a-InGaZnO (In:Ga:Zn = 10:1:1), In atom (with a share of the trapped electrons; neighbours O at 2.12, 2.18, 2.31 and 2.33 Å; nearest metal In at 3.03 Å; 3.92 Å from the defect) at interstitial H (charge -1; as a hydroxyl; nearest metals In at 2.6 Å, In at 2.6 Å, In at 2.8 Å, In at 2.9 Å and In at 3.0 Å)
functional: HSE06 on r²SCAN geometries
remark: such values missed their lab check, which had only other elements; a learned potential made the glass; it may ionize in a larger cell; metals trap two of the electrons, and in HSE06 such forms are almost never as stable as charge +1; includes a lasting rearrangement of the glass
C_Q(¹¹⁵In): 203 MHz
quadrupole asymmetry parameter η: 0.46

rutile TiO2 with 2 Ga_Ti and 1 V_O per 12-f.u. cell, lowest arrangement found, stress-free, space group Pmm2
functional: r²SCAN+rVV10
remark: not checked against measurements
relative contribution of O orbitals to the VB edge: 0.98
CBM Ti fraction: 0.86
CBM Ga fraction: 0.08
CBM O fraction: 0.06

beta-trisilicon tetranitride, Mg_Si center, charge -2, no free-carrier scattering, 1e20 defects/cm³
functional: HSE06 (partly with r²SCAN force constants) + T-matrix and Boltzmann transport
remark: the same calculation in r2SCAN missed its lab check on dopants that give free carriers; this method makes the pure crystal's conductivity far too high
mode-averaged phonon scattering rate at 2 THz due solely to defect-induced mass disorder: 0.0023 ns⁻¹
mode-averaged phonon scattering rate at 3 THz due solely to defect-induced mass disorder: 0.016 ns⁻¹
mode-averaged phonon scattering rate at 4 THz due solely to defect-induced mass disorder: 0.039 ns⁻¹
mode-averaged phonon scattering rate at 6 THz due solely to defect-induced mass disorder: 0.26 ns⁻¹
mode-averaged phonon scattering rate at 8 THz due solely to defect-induced mass disorder: 0.95 ns⁻¹
mode-averaged phonon scattering rate at 12 THz due solely to defect-induced mass disorder: 1.4 ns⁻¹

exchange reaction RuF5(g) + AlH3(g) → RuHF4(g) + AlH2F(g)
functional: PW6B95-D3(BJ)//ωB97X-D3(BJ)
remark: not checked against measurements
enthalpy of reaction at 298 K: -273.9 kJ/mol

wurtzite AlN with In on 16.7% of the cation sites, (0001) film at +3% biaxial strain, one quasi-random Al40In8N48 cell
functional: LDA
remark: not checked against measurements
piezoelectrically stiffened longitudinal sound velocity along the c axis: 8.86 km s⁻¹

amorphous InGaZnO4, O atom (bonded to 1 In, 1 Ga and 1 Zn; 3.32 Å from the defect) at an O vacancy (charge +2; the missing O was bonded to 2 Ga and 1 Zn; nearest metals Ga at 2.1 Å, Zn at 2.2 Å, Ga at 2.6 Å, Zn at 3.0 Å and In at 3.2 Å)
functional: HSE06 on r²SCAN geometries
remark: such values missed their lab check; a learned potential made the glass
¹⁷O quadrupole coupling C_Q (eQV_zz/h): 5.69 MHz

one Ta atom on free-standing monolayer GaSe with one Se vacancy in the upper face, where it lands from below
functional: r²SCAN+rVV10
remark: the atom pulls one of the sheet's from its place
Bader partial charge of tantalum: 1.36 e
Hirshfeld magnetic moment of Ta: 0.77 μB
total magnetic moment: 1 μB
shortest Ta-Se distance: 2.40 Å
shortest Ta-Ga distance: 2.56 Å

a-InGaZnO (In:Ga:Zn = 5:1:3), In atom (bonded to 5 O at 2.02 to 2.20 Å), defect-free, quenched sample 3
functional: r²SCAN with semicore states
remark: such values missed their lab check, which had only other elements; a learned potential made the glass
C_Q(¹¹⁵In): -177 MHz

interstitial H in non-crystalline In-Ga oxide of metal ratio In:Ga = 1:5, mean over sites
functional: r²SCAN
remark: a learned potential made the glass; not checked against measurements; leaves out levels buried in the valence band, so may be too shallow; some of its traps are shallow in r2SCAN, and may ionise in a larger cell
filled Kohn-Sham defect level relative to the conduction band minimum (charge -1, as a hydroxyl beside two trapped electrons): -0.93 eV

a free-standing (-111) film of 5 cation layers cut from monoclinic (P21/c) Hf0.5Zr0.5O2, Hf and Zr in alternate planes, with 2 × (O replaced by 2 F) on each face per 44 Å² cell
functional: r²SCAN+rVV10
remark: not checked against measurements
mean cation Bader charge Q_B in cation layer 1 from the higher-vacuum-level side: 2.69 e
mean cation Bader charge Q_B in cation layer 2 from the higher-vacuum-level side: 2.66 e
mean cation Bader charge Q_B in cation layer 3 from the higher-vacuum-level side: 2.66 e
mean cation Bader charge Q_B in cation layer 4 from the higher-vacuum-level side: 2.66 e
mean cation Bader charge Q_B in cation layer 5 from the higher-vacuum-level side: 2.71 e

Si (Fd-3m), cleavage through a sheet of Ti on Si sites in the (111) plane, 1.95 Ti per nm² or 1 per 4 primitive cells of the plane, neutral cell, cut between atomic planes 2.36 Å apart
functional: r²SCAN
remark: on a k-mesh that may miss the band edges
calculated band-gap energy at an unrelaxed cleavage opening of 0.25 Å: 0.56 eV
calculated band-gap energy at an unrelaxed cleavage opening of 0.45 Å: 0.53 eV
calculated band-gap energy at an unrelaxed cleavage opening of 0.6 Å: 0.50 eV
calculated band-gap energy at an unrelaxed cleavage opening of 0.65 Å: 0.50 eV
calculated band-gap energy at an unrelaxed cleavage opening of 0.9 Å: 0.42 eV
calculated band-gap energy at an unrelaxed cleavage opening of 1.4 Å: 0.00 eV

aqueous [Cu(C3H2O4)(OH)]²⁻, T-shaped, singlet, ligand bound by 2 carboxyl O; ligand, in any protonation state: malonate
functional: B3LYP-D4/C-PCM with no outer waters
O–H bond length for the most positively charged H: 0.967 Å
ZPE: 171.5 kJ/mol
coordination number of copper: 3

Ti substituting for Al at the (211) twin boundary in θ-CuAl2, 2.71 solute atoms per nm²
functional: r²SCAN
remark: may include another fault beside the boundary; the solute changed the boundary's structure
minimum Ti-Cu distance: 2.66 Å
minimum Ti-Al distance: 2.69 Å
q_Bader(Ti solute): 1.23 e
solute-induced expansion normal to the boundary (relative to the clean boundary): 0.01 Å

single Ca atom on freestanding pristine monolayer 1H-MoTe2, where it lands
functional: r²SCAN+rVV10
Bader partial charge of calcium: 1.14 e
Hirshfeld magnetic moment of Ca: 0.47 μB
total magnetic moment: 2 μB
shortest Ca-Te distance: 3.02 Å

reaction Al(Me-amd)* → Al* + Me-amd* on Ru(10-15), Me-amd: N,N'-dimethylacetamidinate
functional: r²SCAN+rVV10//rev-vdW-DF2
remark: the same calculation in rev-vdW-DF2 missed its lab check
E_TS − E_IS, with the adsorbed reactant as initial state: 0.34 eV

cubic diindium trioxide, Co_In center, charge 0, spin 2, on the In site with 6 O at a mean 2.18 Å, about S6 symmetry, nucleus: In with 6 O at 2.13 to 2.23 Å, 3.31 Å from the atom with the most spin, mean of 6 alike
functional: DD-PBE0 on HSE06 geometries
remark: the isotropic part lacks core polarization
¹¹⁵In isotropic hyperfine constant: -1.45 MHz
anisotropic ¹¹⁵In hyperfine interaction constant b (A∥ = a + 2b): 0.59 MHz

fluorinated β-Ga2O3 (010) surface with an F coverage of 11.6 nm⁻², reaction Ga(NMe2)2* + F* + Ga(NMe2)3(g) → Ga(NMe2)3* + GaF(NMe2)2(g) at a top Ga atom (originally bonded to 3 F and 2 O), 1.37 nm² cell
functional: rev-vdW-DF2//r²SCAN+rVV10
remark: not checked against measurements; a state may be metastable; the surface is metastable, as it has a lower form
ΔE_rxn for the ligand-uptake step: -0.01 eV

polar orthorhombic (Pca21) Hf0.5Zr0.5O2 with Gd on 12.5% of the cation sites and Ta on 12.5% of the cation sites, stress-free, one quasi-random Hf12Zr12Gd4Ta4O64 cell
functional: HSE06
average clamped static dielectric constant: 25.3
static dielectric constant along the long a axis at fixed strain: 21.0
ε_22^S (static): 27.6
static dielectric tensor component ε_33 at fixed strain, with 3 along the polar axis c: 27.2

HF/InP(100)-(2×2), P dimers with one H apiece, coverage 0.72 per nm², intact
functional: r²SCAN+rVV10
remark: not checked against measurements
adsorption energy E_ads (negative = exothermic): -0.38 eV

clean Co(0001) single-crystal surface, ordered monolayer of the phosphonic acid C8H19O3P (R-PO(OH)2 → RPO3H* + ½ H2, R = octyl), 3.81 molecules per nm², 1 per cell
functional: rev-vdW-DF2
remark: this kind of calculation missed its lab check; such tilts were far too large
chain tilt with respect to the substrate normal: 51 degrees

ceria (ceric oxide) (Fm-3m, No. 225), Ta_Ce center, with the pure elements as reservoirs
functional: rev-vdW-DF2 with HSE06 band edges
remark: not checked against measurements
formation energy with the Fermi level at midgap: 1.52 eV
favoured charge state with the Fermi energy at the middle of the band gap: 1 e

gas-phase dissociative ionization e⁻ + InH3(NHMe2) → InH3⁺ (as loosely held pieces) + HNMe2 + 2 e⁻
functional: B2GP-PLYP-D3(BJ)//ωB97X-D3(BJ)
remark: not checked against measurements
0 K thermochemical threshold energy: 10.42 eV

Cu substituting for Al at the Σ9 (221)[1-10] symmetric tilt grain boundary in CsCl-type RuAl, one solute atom per 0.80 nm²
functional: r²SCAN
remark: not checked against measurements
Δ(2γ_int) per solute atom in the Rice-Wang model, solute at its most stable site on either fracture surface (negative = embrittling): -0.26 eV
Δ(2γ_int), solute at its most stable site on either fracture surface: -0.05 J/m²
surface binding energy of the solute with respect to a substitutional site in bulk RuAl, most stable site on either fracture surface, negative for binding: -0.63 eV

hydrogen-passivated (2×1) reconstruction of the silicon (001) surface, outside the reaction site, reaction C2H2(g) → C2H2* (addition to dangling bonds; one C atom bonds to each site) at the two atoms of one dimer (bare Ge and bare Ge), 2.36 nm² cell
functional: transition-state theory on HSE06-D3(BJ)//r²SCAN+rVV10
remark: r2SCAN+rVV10 missed its lab check on barriers
decadic logarithm of the rate per available site in 1/s, from the gas phase over the barrier, at 1 Torr and 400 °C: 4.5
decadic logarithm of the rate per available site in 1/s, from the gas phase over the barrier, at 1 Torr and 600 °C: 4.2
decadic logarithm of the rate per available site in 1/s, from the gas phase over the barrier, at 1 Torr and 800 °C: 4.0
decadic logarithm of the rate per available site in 1/s, from the gas phase over the barrier, at 1 Torr and 1000 °C: 3.9
log10 k (s⁻¹) for barrier crossing from the adsorbed state, 400 °C: 9.9
log10 k (s⁻¹) for barrier crossing from the adsorbed state, 600 °C: 10.4